Simulation summary

Al2 O9 Sb1 Sr3 (#164); r²SCAN; ⟨V_Bader⟩(Sr): 15.0 Å3; ⟨V_Bader⟩(Al): 3.2 Å3; ⟨V_Bader⟩(Sb): 8.2 Å3; ⟨V_Bader⟩(O): 12.6 Å3
Hf1 In3 Pt12 (#123); r²SCAN; ⟨V_Bader⟩(Hf): 11.2 Å3; ⟨V_Bader⟩(Pt): 17.4 Å3; ⟨V_Bader⟩(In): 12.8 Å3
Ce1 Dy1 S3 (#62); r²SCAN; ⟨V_Bader⟩(Ce): 19.5 Å3; ⟨V_Bader⟩(Dy): 15.6 Å3; ⟨V_Bader⟩(S): 26.5 Å3
Eu1 K1 Na1 O5 Ta1 (#129); r²SCAN; ⟨V_Bader⟩(K): 19.9 Å3; ⟨V_Bader⟩(Na): 8.0 Å3; ⟨V_Bader⟩(Eu): 14.9 Å3; ⟨V_Bader⟩(Ta): 10.5 Å3; ⟨V_Bader⟩(O): 15.9 Å3
Ca3NiZn3 (C2/m); r²SCAN; ⟨V_Bader⟩(Ca): 16.1 Å3; ⟨V_Bader⟩(Ni): 22.8 Å3; ⟨V_Bader⟩(Zn): 29.8 Å3
Pd1 Sn3 Y2 (#8); r²SCAN; ⟨V_Bader⟩(Y): 17.5 Å3; ⟨V_Bader⟩(Pd): 24.4 Å3; ⟨V_Bader⟩(Sn): 28.6 Å3
Ti6Si2S (P-62m); r²SCAN; ⟨V_Bader⟩(Ti): 11.8 Å3; ⟨V_Bader⟩(Si): 22.9 Å3; ⟨V_Bader⟩(S): 19.1 Å3
Li12 Mo5 O17 (#2); r2SCAN+U; ⟨V_Bader⟩(Li): 2.9 Å3; ⟨V_Bader⟩(Mo): 9.9 Å3; ⟨V_Bader⟩(O): 13.5 Å3
Cl6 Cu1 Pb2 (#14); r2SCAN+U+rVV10; ⟨V_Bader⟩(Pb): 22.5 Å3; ⟨V_Bader⟩(Cu): 10.6 Å3; ⟨V_Bader⟩(Cl): 27.5 Å3
In1 Mn4 Zr5 (#123); r²SCAN; ⟨V_Bader⟩(Zr): 18.1 Å3; ⟨V_Bader⟩(Mn): 20.1 Å3; ⟨V_Bader⟩(In): 26.2 Å3
In1 Mo1 O6 Ti1 (#102); r2SCAN+U; ⟨V_Bader⟩(In): 11.3 Å3; ⟨V_Bader⟩(Ti): 6.9 Å3; ⟨V_Bader⟩(Mo): 9.4 Å3; ⟨V_Bader⟩(O): 12.6 Å3
Br2 F2 Fe1 (#65); r2SCAN+U+rVV10; ⟨V_Bader⟩(Fe): 8.3 Å3; ⟨V_Bader⟩(Br): 31.5 Å3; ⟨V_Bader⟩(F): 14.2 Å3
Fr2SiO2(OH)2 (P-1); r²SCAN; ⟨V_Bader⟩(Fr): 38.3 Å3; ⟨V_Bader⟩(H): 1.5 Å3; ⟨V_Bader⟩(Si): 2.9 Å3; ⟨V_Bader⟩(O): 17.9 Å3
Pm2 Rb2 S6 U1 (#12); r2SCAN+rVV10; ⟨V_Bader⟩(Rb): 28.9 Å3; ⟨V_Bader⟩(Pm): 18.6 Å3; ⟨V_Bader⟩(U): 19.7 Å3; ⟨V_Bader⟩(S): 34.5 Å3
K4 O5 Pa1 (#2); r²SCAN; ⟨V_Bader⟩(K): 20.0 Å3; ⟨V_Bader⟩(Pa): 15.9 Å3; ⟨V_Bader⟩(O): 17.6 Å3
Bi2 Sb3 Te1 Y6 (#12); r2SCAN+rVV10; ⟨V_Bader⟩(Y): 17.1 Å3; ⟨V_Bader⟩(Bi): 44.0 Å3; ⟨V_Bader⟩(Sb): 42.5 Å3; ⟨V_Bader⟩(Te): 42.0 Å3
Ce3O4Br (Cmcm); r2SCAN+U; ⟨V_Bader⟩(Ce): 19.5 Å3; ⟨V_Bader⟩(O): 16.2 Å3; ⟨V_Bader⟩(Br): 37.8 Å3
Cu1 Fe1 Sc4 (#123); r²SCAN; ⟨V_Bader⟩(Sc): 15.6 Å3; ⟨V_Bader⟩(Fe): 28.4 Å3; ⟨V_Bader⟩(Cu): 28.5 Å3
Cu1 Pd1 Pt1 Sc1 (#216); r²SCAN; ⟨V_Bader⟩(Sc): 9.5 Å3; ⟨V_Bader⟩(Pd): 18.0 Å3; ⟨V_Bader⟩(Pt): 21.6 Å3; ⟨V_Bader⟩(Cu): 12.2 Å3
B2 Ir3 Tm1 (#191); r²SCAN; ⟨V_Bader⟩(Tm): 13.7 Å3; ⟨V_Bader⟩(Ir): 17.2 Å3; ⟨V_Bader⟩(B): 6.9 Å3
C7H4OCl2 (#4); r2SCAN+rVV10; ⟨V_Bader⟩(C): 9.7 Å3; ⟨V_Bader⟩(H): 6.3 Å3; ⟨V_Bader⟩(O): 17.8 Å3; ⟨V_Bader⟩(Cl): 28.7 Å3
Cu2 Ni6 Pt1 (#12); r²SCAN; ⟨V_Bader⟩(Ni): 10.7 Å3; ⟨V_Bader⟩(Pt): 16.7 Å3; ⟨V_Bader⟩(Cu): 10.5 Å3
Bi1 Cs3 F7 (#8); r²SCAN; ⟨V_Bader⟩(Cs): 36.8 Å3; ⟨V_Bader⟩(Bi): 14.2 Å3; ⟨V_Bader⟩(F): 17.2 Å3
Cl1 Li1 O2 Te1 (#11); r2SCAN+rVV10; ⟨V_Bader⟩(Li): 3.4 Å3; ⟨V_Bader⟩(Te): 17.6 Å3; ⟨V_Bader⟩(Cl): 33.7 Å3; ⟨V_Bader⟩(O): 15.1 Å3
As1 Ca1 O1 Sc1 (#51); r²SCAN; ⟨V_Bader⟩(Ca): 14.6 Å3; ⟨V_Bader⟩(Sc): 10.4 Å3; ⟨V_Bader⟩(As): 41.0 Å3; ⟨V_Bader⟩(O): 16.5 Å3
Ge1 O12 Pb2 Se4 (#14); r²SCAN; ⟨V_Bader⟩(Pb): 22.2 Å3; ⟨V_Bader⟩(Ge): 6.1 Å3; ⟨V_Bader⟩(Se): 14.8 Å3; ⟨V_Bader⟩(O): 14.0 Å3
Hg1 I6 Pa1 Sn1 (#163); r2SCAN+rVV10; ⟨V_Bader⟩(Hg): 41.2 Å3; ⟨V_Bader⟩(Pa): 22.8 Å3; ⟨V_Bader⟩(Sn): 25.0 Å3; ⟨V_Bader⟩(I): 52.5 Å3
Sc2Rh5InB2 (P4/mbm); r²SCAN; ⟨V_Bader⟩(Sc): 10.1 Å3; ⟨V_Bader⟩(Rh): 17.5 Å3; ⟨V_Bader⟩(In): 15.4 Å3; ⟨V_Bader⟩(B): 7.6 Å3
Au6 Ge1 Mg5 (#65); r²SCAN; ⟨V_Bader⟩(Mg): 5.7 Å3; ⟨V_Bader⟩(Au): 27.5 Å3; ⟨V_Bader⟩(Ge): 17.2 Å3
As2 Co2 O8 Ra1 (#148); r2SCAN+U; ⟨V_Bader⟩(Ra): 28.7 Å3; ⟨V_Bader⟩(Co): 8.8 Å3; ⟨V_Bader⟩(As): 7.7 Å3; ⟨V_Bader⟩(O): 14.4 Å3
Ba1 Mg2 O7 Ru2 (#139); r²SCAN; ⟨V_Bader⟩(Ba): 21.0 Å3; ⟨V_Bader⟩(Mg): 4.4 Å3; ⟨V_Bader⟩(Ru): 10.6 Å3; ⟨V_Bader⟩(O): 12.3 Å3
Al2 Ir2 Mg1 Mn1 Ti2 (#115); r²SCAN; ⟨V_Bader⟩(Mg): 5.2 Å3; ⟨V_Bader⟩(Ti): 10.1 Å3; ⟨V_Bader⟩(Mn): 13.2 Å3; ⟨V_Bader⟩(Ir): 31.6 Å3; ⟨V_Bader⟩(Al): 8.1 Å3